Calculated properties

orthorhombic Ba2 O6 Sn1 Ti1 [Amm2, no. 38], +1.6% [100] uniaxial strain by rigid-ion Morse (force field) (remark: doubtful) => atomic volume 13.5 Å³ per atom
trigonal Hf1 N3 Nb1 Ti1 [P3m1, no. 156] by GGA-PBE => D(E) averaged from about 0.2 eV below to about 0.2 eV above E$_F$ 0.377 states/eV per atom
In6GaSb7 [R3m], -1.6% biaxial strain in the (0001) plane by revPBE => theoretical E$_g$ 0.00 eV
In1 S1, 2D sheet, -1.6% in-plane uniaxial strain perpendicular to the shortest lattice vector by GGA-PBE => CBM effective mass 0.25 mₑ
monoclinic In1 Mg10 Tl1 [C2, no. 5] by GGA-PBEsol => ΔH$_f$ -0.05 eV per atom
HfZr2C3 [I4/mmm] by GGA-PBE => atomic volume 12.9 Å³ per atom
orthorhombic Ni1 Ti1 [Pmma, no. 51], pressurized to 9 GPa by GGA-PBEsol => D(E) averaged from about 0.4 eV below to about 0.4 eV above E$_F$ 1.020 states/eV per atom
rhombohedral Cd1 O3 Sn1 [R32, no. 155], -1.5% biaxial strain parallel to (0001) by PBE+D3(BJ) => E$_{strain}$ 5.298 meV/atom, mean in-plane stress (negative in compression) -4.238 GPa
IrCoSi2 [P21], +2.4% uniaxial strain along [001] by GGA-PBEsol => atomic volume 12.1 Å³ per atom
rhombohedral Al1 Cd1 [R$\bar{3}$m, no. 166] by r²SCAN (remark: doubtful: the k-mesh, or the interpolation on it, may be too coarse) => frequency of the lowest Γ-point optical mode (negative values denote imaginary frequencies) 66.29 1/cm
HfO2 [Pca21], +1.5% shear strain between [100] and [010] by LAK => directional harmonic mean hole mass ⟨1/m$_h$*⟩⁻¹ 1.971 mₑ
cubic C1 Sn1 [F$\bar{4}$3m, no. 216], lattice parameters set to TiC values by r²SCAN => B$_0$ 309 GPa